Computed values

m-hafnium oxide, tungsten on the hafnium site (WHf), charge +1, spin 1/2, about C1 symmetry, nucleus: Hf with 7 O at 2.03 to 2.23 Å, 3.92 Å from the atom with the most spin / PBEsol on HSE06 geometries (remark: hardly checked against measurements for such a metal; the isotropic part lacks core polarization) / Hf-177 isotropic HFCC: 7.33 MHz / ¹⁷⁷Hf anisotropic hyperfine parameter b (A∥ = a + 2b): 0.44 MHz